Compound & Symmetry & System & Functional & DOS near E$_{F}$ (about ±0.4 eV) [states/eV per atom] \\
\hline
BiSbAs2 & R3m & Te substituting for As (next to 3 Sb), 1 in 14 & HSE06+D3(BJ) & 0.234 \\
SrAu$_{2}$Ga$_{2}$ & #67 & Al-on-Ga substitution (5-fold site), on 1 of 12 sublattice sites & r²SCAN+D3(BJ)-ATM & 0.391 \\